First-principles data

Formula  Space group  System  Functional  E_vac − E_F [eV]
orthorhombic Co3 Ni1 Pd1  Cmcm  (001) slab, 8.1 Å film  r²SCAN+rVV10  4.90
cubic Cu3 Si1  Pm-3m  (111) slab, 10.4 Å film  OFR2  4.79
tetragonal Ru5 Si4 Ti1  P4/mmm  (110) slab, 4.2 Å film  r²SCAN+SOC  4.63
Ag2CuSnSe4  I-42m  (100) surface, 14.2 Å film  PBEsol  4.97
Ca1 Pd2 Sn1  -  slab cut parallel to the (001) plane, about 11 Å thick (on the ordered crystal's own axes), with Mg for the outermost Ca  N12  3.69
trigonal Rh2 Ru1 Zr3  P-3m1  (10-10) slab, 8.0 Å film  rMS-RPBEl  3.44
monoclinic Au1 Pd8 Zn2  C2/m  (100) slab, 13.1 Å film  HISS  4.73
Nb2WTiC4  R3m  (11-20) surface, 6.2 Å film  PBEsol  4.12
Al1 Cu1 V1  -  slab cut parallel to the (001) plane, about 8 Å thick, with Ag for the outermost Cu  HSE06  4.51
trigonal C1 Cu1 Nb2 S2  P3m1  (11-20) slab, 10.0 Å film  vdW-DF3-opt1  4.70
cubic Hf2 Rh1 Ru1  Fm-3m  (110) slab, 4.6 Å film  r²SCAN  4.06
EuZn2Sn2  P4/nmm  (100) surface, 9.1 Å film  PBEsol  3.90